DFT results

* Nb4O7 (P-1): r²SCAN density 5.04 g/cm3, formation energy ΔEcp relative to the most competing phases 90 meV per atom, cohesive energy of the solid 6.76 eV/atom
* HfFeCo (Imma): r²SCAN ΔHf -0.27 eV/atom
* GaIr2O6 (P321): r²SCAN bulk modulus B 255 GPa
* Ti2RuAu2 (I4/mmm), (105) surface: r²SCAN work function 4.56 eV
* Hf8O15F2 (C2/c): r²SCAN bulk modulus B 184 GPa
* Cu3Mg5TaN6 (C2): r²SCAN bulk modulus B 90 GPa
* CuC2NH2Br (P-1): r²SCAN+D4 shear modulus G 6 GPa, Young's modulus of elasticity 17 GPa
* VMnCoIr5 (P4/mmm): r²SCAN maximum local magnetic moment 3.57 Bohr magnetons, μ0M 0.17 T, absolute value of the spin polarization at EF 37 %, magnetic energy difference ΔE = E_other − EFM (lowest-energy other order) -79 meV per magnetic atom